Calculated properties

9R copper by GGA-PBEsol -> bulk modulus 166 GPa; vs experiment: Cu (fcc, Fm-3m): bulk modulus = 140 GPa
CsGeSbBr6 (No. 149) by LDA -> bulk modulus 9 GPa